Simulation summary

* Mg4Ru5P2 (space group Pbam): r2SCAN ε1 at 633 nm 2.9, ε″(633 nm) 15
* yttrium hafnium zirconium nitride YHfZr₂N₄ (space group R3m, #160): r2SCAN ε1 at 633 nm -11, ε″(633 nm) 1.9
* HfRh₂Pt intermetallic (space group P4/mmm, #123): r2SCAN ε1 at 633 nm 2.0, ε″(633 nm) 16
* Fe2Rh4GaAl (space group P4/mmm): r2SCAN ε1 at 633 nm 13, ε″(633 nm) 24